NiAl in Pmmn; DFT (LDA); formation enthalpy -0.62 eV/atom; vs experimental value: NiAl (β, Pm-3m): formation enthalpy -118.5 kJ/mol
NbHfAs in P4/nmm; DFT-PBEsol; average volume per atom 17.6 Å^3/atom
Ga₃ZnCa in I4̄m2; WC; average volume per atom 18.9 Å^3/atom
GdScO2 in R-3m; MACE-MPA-0 (machine-learned potential); bulk modulus B_0 92 GPa